[r2SCAN+U] monoclinic La₂MgSnO₆ (space group P2₁/c, No. 14): net magnetic moment μ = 0.00 μB/atom
[DFT (r2SCAN)] rhombohedral Al₂GeSe (space group R-3m, No. 166): net magnetic moment μ = 0.00 μB/atom
[DFT (r2SCAN)] triclinic NiHf₁₁O₂₄ (space group P-1, No. 2), spin-paired calculation: cell volume per atom = 11.4 Å³/atom
[the study of doping limits (r2SCAN+rVV10, against HSE06's band edges)] orthorhombic Ga₅AlSb₅As (space group Pmm2, No. 25): upper limit of the Fermi level under n-type doping, measured down from the CBM = -0.13 eV, p-type Fermi level limit above E_v = -0.88 eV
[DFT (r2SCAN)] tetragonal CsIn₉As₈Te₂ (space group I-4m2, No. 119): net magnetic moment μ = 0.00 μB/atom
[DFT (r2SCAN)] TcP (space group Pnma), (101) surface: specific surface energy = 1.53 J m-2
[r2SCAN+rVV10] tetragonal GeS2 (space group I-42d): calculated density = 3.25 g/cm3, formation energy ΔE_cp relative to the most competing phases = -118 meV per atom, cohesive energy (E_coh) = 3.80 eV per atom [lab value: GeS2 (phase not stated): density 2.942 g/cm³, cohesive energy 3.63 eV per atom (heats of formation)]
[r2SCAN+rVV10] Pd3BiSbTe2 (space group P3m1): calculated density = 9.39 g/cm3, cohesive energy (E_coh) = 3.72 eV per atom, electronic density of states at the Fermi level N(E_F) = 0.416 per eV per atom
[r2SCAN+rVV10] monoclinic Cs₃InS₃ (space group C2/m, No. 12): calculated density = 3.94 g/cm3, formation energy ΔE_cp relative to the most competing phases = -39 meV per atom, cohesive energy (E_coh) = 3.35 eV per atom
[DFT (r2SCAN)] hexagonal Laves phase Mn₂Co₃Ge, (11-20) face: work function Φ = 3.74 eV
[r2SCAN+rVV10] triclinic Al₈O₇Cl₈ (space group P-1, No. 2): depth of the in-gap state of the self-trapped hole = 1.80 eV, E_ST(h⁺) = 0.86 eV
[r2SCAN+rVV10] MgB4 (space group Pnma): ΔE_f = -0.17 eV per atom [lab value: formation enthalpy -105.02 kJ/mol, or -0.21769 eV/atom (powder, 298.15 K, equilibrium pressure)]
[PBE0] triclinic Ca₁₈Mg₅PtO₂₄ (space group P1, No. 1): ΔE_f = -2.77 eV per atom
[r2SCANh] In16Ga15Si2P31 (space group Pm): calculated E_gap = 1.42 eV
[DFT (r2SCAN)] triclinic Pb₂Sc₄HfO₁₂ (space group P1, No. 1), point defect V(O)×, O-rich conditions: E_form = 2.21 eV
[DFT (r2SCAN)] wurtzite-derived Mg₂SbN₃: ΔE_f = -0.53 eV per atom
[DFT (r2SCAN)] hexagonal YMg₃N₃ (space group P6₃/mmc, No. 194), (20-21) face (remark: may be polar): specific surface energy = 1.64 J m-2
[DFT-PBEsol] orthorhombic In₂SeS₂ (space group Pbcn, No. 60): ΔE_f = -0.51 eV per atom
[r2SCAN+rVV10] NASICON NaMo₂(PO₄)₃, (01-12) face: specific surface energy = 0.93 J m-2
[DFT (r2SCAN)] chalcopyrite magnesium silicon arsenide (space group I-42d, No. 122): calculated density = 3.60 g/cm3, formation energy ΔE_cp relative to the most competing phases = -21 meV per atom, cohesive energy (E_coh) = 3.45 eV per atom
[DFT (r2SCAN)] Cr5Si (space group Cmmm): maximum local magnetic moment = 2.23 μB, J_s = 0.00 T, magnitude of the spin polarization at the Fermi level = 0.00 %, energy advantage of parallel spin alignment over the best alternative arrangement = -115 meV per magnetic atom
[r2SCAN+rVV10] monoclinic Hg₂(HF)(OH)₂F₂ (space group P2₁, No. 4): cell volume per atom = 11.6 Å³/atom
[DFT (r2SCAN)] trigonal Al₄Nb₃O₁₄ (space group P3, No. 143): ΔE_f = -2.96 eV per atom
[DFT (r2SCAN)] rhombohedral CuGaAl (space group R-3m, No. 166): cell volume per atom = 15.7 Å³/atom
[DFT (r2SCAN)] monoclinic barium trititanate (space group C2/c, No. 15), (100) face: specific surface energy = 1.03 J m-2
[DFT (r2SCAN)] Zr3Ti2Si3 (space group Pnma), (010) surface: work function Φ = 4.04 eV
[the study of a defect in HSE06 (with r2SCAN's lattice and size correction)] LaB3C3 (space group Pm-3n), interstitial H: H⁺ interstitial formation energy at the valence band edge with respect to gas-phase H₂ (HSE06 hybrid functional) = 2.46 eV
[DFT (r2SCAN)] monoclinic Ti₂BN (space group P2₁/m, No. 11): bulk modulus = 228 GPa
[r2SCAN+U] trigonal Ta₂MoO₆ (space group P-31m, No. 162): maximum local magnetic moment = 1.86 μB, J_s = 0.00 T, energy advantage of parallel spin alignment over the best alternative arrangement = -33 meV per magnetic atom
[r2SCAN+U] Mg3Mn3V4O16 (space group R32): cell volume per atom = 11.4 Å³/atom
[DFT (r2SCAN)] orthorhombic trinickel boride (space group Pnma, No. 62), (011) face, spin-paired calculation: specific surface energy = 2.49 J m-2
[DFT (r2SCAN)] monoclinic V₁₃S₂₄ (space group C2/m, No. 12) (remark: the magnetic order is undecided): maximum local magnetic moment = 1.52 μB, J_s = 0.13 T, magnitude of the spin polarization at the Fermi level = 25 %